r²SCAN+D3(BJ) predicts that the Ag_Rh defect in TaNbMoRh [#216] (on 1 of 8 sublattice sites) has a substitutional energy of 2.08 eV. r²SCAN+D3(BJ) predicts that AgBiSBr2 [#63] has a lattice parameter a of 4.049 Å, a b of 13.98 Å and a unit-cell edge length c of 9.162 Å. HSE06 predicts that MgIn2HfO6 [#146] has a calculated maximum gap around the Fermi energy of 4.184 eV and a calculated energy of the lowest unoccupied state relative to the highest occupied state of 4.184 eV. MS1 gives SnGe2SiSe4S4 [P2] a ΔEf of -0.38 eV/atom. HSE06 predicts that the neutral V_Pd defect (site 2 of 3) in Ba2Pd4AuSb3 [#115] (30 atoms per supercell, pure elements as reference) (remark: doubtful: it includes the strain energy of another functional's geometry) has a formation energy of 1.50 eV. MS0 gives the (100) surface of LaNbPO [#129] (d_slab = 6.0 Å) (remark: doubtful: it includes the strain energy of another functional's geometry) a surface energy per unit area of 1.51 J/m^2. BEEF-vdW predicts that a neutral Te-on-Se antisite in Bi3Te2Se [P-3m1] (36-atom cell, from the pure elements) (remark: doubtful: it includes the strain energy of another functional's geometry) has a formation energy of 0.57 eV. HSE06 gives the neutral Si_Mo defect in MoSi2C3 [#186] (48 atoms per supercell, pure elements as reference) (remark: doubtful: it includes the strain energy of another functional's geometry) a formation energy of -0.68 eV. HSE06 gives BaZn2Al [#160] an electronic density of states near the Fermi level (within about 0.2 eV) of 0.507 states/eV per atom and an average vF of 5.672 10⁵ m/s. PBEsol gives the (010) surface of Cd3SSeTe [#9] (d_slab = 11.3 Å) a calculated minimum direct band gap of 1.197 eV. GAM predicts that Pd substituting for Ni in Ca2NiN2 [I4/mmm] (1 in 6) (remark: doubtful) has a calculated energy of the lowest unoccupied state relative to the highest occupied state of 0.000 eV. DD-r²SCANH predicts that Li2MgZrS4 [#10] has a calculated VBM–CBM gap of 2.01 eV.